Within rev-vdW-DF2, YRu4Si6 in No. 121 is found to have a mean density of states in a window of roughly ±0.4 eV centred on EF of 0.372 states/eV per atom.
Ca2Pd2TeSeO12 in C2 was studied in r2SCAN (remark: doubtful), where its hole effective mass (harmonic mean over directions) equals 4.637 m_0.
Within PBEsol, H6InGaN2F6 in No. 8 (-1% biaxial strain in the (001) plane) (remark: doubtful) is found to have a hole effective mass (harmonic mean over directions) of 4.149 m_0.
Cu6SbSn in P-6m2 was studied in HISS, where its V/N equals 14.5 Å³ per atom.
Gd3Cu8Ga4 in P63mc was studied in PBE+U, where its net magnetic moment μ equals 1.50 μ_B/atom.
Cu2CdSiTe4 in No. 40 was studied in r2SCAN, where its V/N equals 28.1 Å³ per atom.
Within PBEsol, Ga3In4As4Sb3 in No. 160 (+1% biaxial strain in the (0001) plane) is found to have an energy difference ΔE with respect to the unstrained lattice of 1.927 meV/atom and an avg. in-plane stress (+ = tension) of 1.118 GPa.
NbSn2S3Te2Se in No. 8 was studied in MS0, where its calculated band gap equals 0.00 eV.
ε-dititanium nitride (-3% uniaxial strain along [001]) was studied in HSE06, where its calculated band gap equals 0.00 eV.
K2CuAuC4 in No. 123 was studied in PET-MAD-S 1.6+D3(BJ) (machine-learned potential), where its V/N equals 22.4 Å³ per atom.
NbMo2Se4Te2 in P-6m2 was studied in HSE12, where its largest on-site spin moment equals 0.331 Bohr magnetons.
Within r2SCAN, Sc2SbS in No. 166 is found to have a V/N of 21.4 Å³ per atom.
Y2Sc2InN5 in No. 12 was studied in SCAN+rVV10 (remark: doubtful: it includes the strain energy of another functional's geometry), where its formation enthalpy equals -1.70 eV per atom.
Within PET-MAD-S 1.6 (machine-learned potential), Mg2PAs3 in No. 36 is found to have a compression modulus of 54 GPa.
YTiF6 in No. 225 (-0.5% biaxial strain in the (110) plane) was studied in PBEsol, where its net magnetic moment μ equals 0.12 μ_B/atom.
Within optB88-vdW, C6H18AlCl3N2 in No. 62 (-1% uniaxial strain along [100]) (remark: doubtful: the result may have an error that comes from the set-up or the analysis) is found to have a conduction-band effective mass of 1.38 m_0.